| Formula | Symmetry | Functional | N(E) within ~0.4 eV of EF [states/eV per atom] |
|---|---|---|---|
| NbMoSi | Pnma | DFT-PBEsol | 0.674 |